Simulation summary

[r²SCAN+D4] GeSe (germanium selenide) (Cmc21), (010) surface: surface energy = 0.21 J m-2
[r²SCAN] Ag2AsCd2GaTe6 (010) (Cm): IP = 5.16 eV
[r²SCAN, from the optical spectrum] Ba7Bi8O24 (R32): ωp,intra = 3.34 eV
[HSE06] AlCrN4O2P2 (Cm): computed min. direct gap = 4.07 eV
[r²SCAN] BeB2C2 (Pbcn), (100) surface: IP = 4.09 eV
[r²SCAN] C8Ti (P6/mmm): E_f = 0.12 eV per atom
[r²SCAN] BeLiP (P63mc): G = 75 GPa, elastic modulus = 173 GPa
[HSE06+D3] LiAl(TeO3)2 (R3): computed VBM–CBM gap = 4.55 eV
[HSE06] Sn3Te5Zn2 (R3m): computed VBM–CBM gap = 0.66 eV
[r²SCAN] LuNiO3 (lutetium nickelate) (Pnma): net magnetic moment μ = 0.20 μ_B/atom
[r²SCAN+rVV10] Au2S (P4/nmm): E_f = 0.07 eV per atom
[HSE06] TiBr2 (P63/mmc): computed min. direct gap = 1.59 eV
[r²SCAN+rVV10] AsPO4 (R3): net magnetic moment μ = 0.00 μ_B/atom
[r²SCAN+D4] LiB (lithium monoboride) (R-3m): bulk modulus B0 = 39 GPa [experimental value: LiB (P63/mmc): bulk modulus 48 GPa]
[the Bethe-Salpeter equation for an X-ray absorption spectrum (on r²SCAN's bands)] SbClF6 (C2/m): Cl K-edge XANES first-peak cross section (BSE) = 0.74 Mb
[Boltzmann equation in r²SCAN] ordered Mg0.75Cd0.25Se0.125S0.875 (P-4m2): proportion of κL due to wave-like phonon tunnelling at room temperature (Boltzmann equation, r2SCAN) = 2.45 %, maximum-to-minimum directional phonon thermal conductivity ratio at room temperature from the r²SCAN functional = 3.1, lowest directional κL at room temperature (r2SCAN) = 3.55 W/(m K), mean relative phonon linewidth at room temperature (r2SCAN) = 1.1 %, directionally averaged lattice thermal conductivity κL at room temperature from the r2SCAN phonon BTE = 8.53 W/(m K)